Calculated properties

Formula & Symmetry & Theory & Result & experimental value \\
\hline
TaZrC2 & P-6m2 & DFT-r2SCAN & volume 12.4 Å³ per atom & - \\
hexagonal Ta2MoN3 & P-62m & DFT-PBEsol & density 12.55 g/cm³; mean distance to the nearest neighbour 2.051 Å; lattice constant a 5.146 Å; lattice constant c 2.883 Å; mean distance from the Mo site to its 3 nearest neighbours 2.004 Å & - \\
CsCl-type MgRh & - & DFT-PBEsol & lattice constant a 3.083 Å; density 7.207 g/cm³; mean distance to the nearest neighbour 2.670 Å; mean distance from Rh to its 8 nearest neighbours 2.670 Å & a = 3.099 Å (CsCl type, 298 K) \\
trigonal ordered Ge0.125Si0.875 & P3m1 & DFT-PBEsol & bulk modulus 91 GPa & - \\